Relaxed structures from a DFT study of Si on Al's site next to Zr on Al's site in AlN (P63mc)

They can include metastable forms, forms that only their symmetry keeps from distorting, and reference structures, such as a clean host or a free molecule. Many lattices were held, and may come from another functional. Learned potentials proposed many of the starting structures, and made any amorphous part.

A supercell with the defect (78 Al, 80 N, 1 Si and 1 Zr atoms, charge +1, net moment 1 μB), relaxed in HSE06:
160
Lattice="-12.4285 0 0 6.2142 -5.3817 9.9579 -1.5536 13.4542 0" pbc="T T T"
Al -12.443 1.849 0.006
Al -9.305 1.841 0.011
Al -6.19 1.786 0.006
Al -3.098 1.806 0.001
Al -7.749 4.497 0.01
Al -4.666 4.475 0.004
Al -1.561 4.505 0.004
Al -3.129 7.149 0.01
Al -12.423 7.182 0
Al -9.306 7.153 0.007
Al -6.214 7.176 0.005
Al -10.817 9.825 0.01
Al -1.61 9.795 0.008
Al -7.768 9.854 0.009
Al -4.674 9.859 0.005
Si -9.249 12.542 0.014
Al -6.208 12.583 0.017
Al -3.194 12.557 0.014
N -7.754 -0.898 1.793
N -4.662 -0.89 1.906
N -1.568 -0.899 1.906
N -9.318 1.787 1.896
N -6.212 1.787 1.896
N -3.105 1.795 1.9
N -0.002 1.8 1.899
N -10.873 4.481 1.896
N -7.763 4.484 1.912
N -4.662 4.481 1.907
N -1.554 4.487 1.903
N -9.314 7.168 1.91
N -6.215 7.175 1.91
N -3.116 7.166 1.913
N 0.002 7.179 1.898
N -10.866 9.86 1.896
N -7.765 9.868 1.904
N -4.667 9.866 1.909
N -1.563 9.856 1.901
N -10.884 -0.912 1.969
Al -10.887 0.892 2.494
Al -7.765 0.91 2.483
Al -4.653 0.903 2.5
Al -1.551 0.898 2.493
Al -9.324 3.589 2.49
Al -6.211 3.585 2.493
Al -3.103 3.59 2.493
Al -0.001 3.593 2.494
Al -10.876 6.275 2.486
Al -7.761 6.277 2.508
Al -4.669 6.274 2.504
Al -1.551 6.279 2.488
Al -9.318 8.961 2.493
Al -6.212 8.962 2.505
Al -3.114 8.963 2.493
Al -0.002 8.97 2.49
Al -10.889 11.647 2.482
Al -7.749 11.655 2.488
Al -4.665 11.659 2.501
Al -1.568 11.652 2.51
N -9.301 -1.791 4.377
N -6.221 -1.782 4.373
N -3.111 -1.79 4.394
N -0.008 -1.802 4.404
N -7.766 0.887 4.372
N -4.659 0.899 4.395
N -1.551 0.898 4.39
N 1.552 0.902 4.393
N -9.325 3.582 4.384
N -6.213 3.579 4.389
N -3.104 3.588 4.394
N -0.002 3.59 4.394
N -7.761 6.28 4.421
N -4.672 6.279 4.417
N -1.549 6.278 4.387
N 1.549 6.276 4.384
N -9.323 8.97 4.382
N -6.215 8.967 4.418
N -3.105 8.97 4.387
N 0.002 8.974 4.391
Al -7.768 -0.894 4.992
Al -4.661 -0.893 4.982
Al -1.554 -0.893 4.984
Al 1.556 -0.898 4.962
Al -9.324 1.789 4.975
Al -6.214 1.789 4.983
Al -3.102 1.792 4.981
Al 0.001 1.795 4.982
Al -7.771 4.467 4.967
Al -4.66 4.472 4.977
Al -1.551 4.486 4.981
Al 1.553 4.482 4.978
Al -9.334 7.178 4.966
Al -6.215 7.176 5.022
Al -3.1 7.176 4.955
Al 0.001 7.177 4.973
Al -7.78 9.876 4.966
Al -4.648 9.874 4.972
Al -1.553 9.863 4.985
Al 1.557 9.87 4.977
N -3.09 7.179 6.847
N -6.235 -3.565 6.855
N -3.076 -3.575 6.869
N -0.001 -3.596 6.893
N 3.108 -3.583 6.877
N -7.771 -0.888 6.881
N -4.659 -0.899 6.882
N -1.546 -0.892 6.88
N 1.554 -0.904 6.87
N -6.215 1.794 6.885
N -3.102 1.787 6.879
N 0.001 1.796 6.882
N 3.104 1.782 6.873
N -7.779 4.453 6.859
N -4.655 4.468 6.879
N -1.553 4.494 6.893
N 1.552 4.484 6.88
N -9.347 7.183 6.858
N -0.005 7.178 6.88
N -6.211 7.181 6.997
Al -7.838 6.233 7.417
Al -4.597 6.247 7.437
Al -1.552 6.288 7.447
Al -3.1 8.953 7.444
Al -6.218 9.053 7.42
Al -6.221 -1.778 7.472
Al -3.094 -1.78 7.468
Al 0.002 -1.794 7.463
Al 3.106 -1.789 7.468
Al -7.771 0.903 7.474
Al -4.658 0.899 7.469
Al -1.547 0.897 7.471
Al 1.55 0.889 7.464
Al -6.217 3.592 7.466
Al -3.097 3.572 7.469
Al 0.002 3.586 7.469
Al 3.093 3.568 7.467
Al 1.54 6.276 7.464
Al 0.008 8.973 7.464
Al 3.106 8.972 7.461
N -4.646 -4.268 9.291
N -4.355 6.234 9.347
N 4.426 6.151 9.306
N -1.543 -4.603 9.401
N 1.564 -4.48 9.368
N 4.67 -4.487 9.367
N -6.23 -1.754 9.367
N -3.073 -1.771 9.369
N -0.006 -1.816 9.37
N 3.107 -1.787 9.37
N -4.656 0.904 9.371
N -1.541 0.895 9.372
N 1.539 0.88 9.368
N 4.658 0.915 9.375
N 3.067 3.541 9.369
N -6.204 3.625 9.374
N -3.078 3.556 9.369
N -0.01 3.595 9.371
N -1.586 6.335 9.402
N 1.493 6.271 9.366
Zr -6.278 7.141 9.723
Al -4.657 -0.893 9.954
